First-principles data

crystal, system, functional, remark, ¹⁷O quadrupole coupling constant (C_Q) [MHz], asymmetry parameter η of the electric field gradient tensor
a-InGaZnO4 model prepared by cooling at 3 K/ps, "O atom (bonded to 2 In and 2 Ga at 1.92 to 2.25 Å), defect-free, melt-quenched sample 1", r2SCAN, such values missed their lab check; a learned potential made the glass, -1.63, 0.18